According to PW91, yuanjiangite (AuSn) has a density of states within about 0.4 eV of the Fermi level of 0.355 states/eV per atom.
At the PBEsol level, neutral V_Bi in anti-ThCr2Si2-type La2BiO2 (25-atom supercell) shows a density of states within about 0.4 eV of the Fermi level of 0.217 states/eV per atom.
At the PBEsol level, neutral H_i in hexagonal RuIr (#187) (36-atom supercell) shows a density of states within about 0.4 eV of the Fermi level of 0.932 states/eV per atom.
According to r2SCAN+D3(BJ), Ge substituting for Al in InAlAsSb (R3m) (1 in 7) has a density of states within about 0.4 eV of the Fermi level of 0.131 states/eV per atom.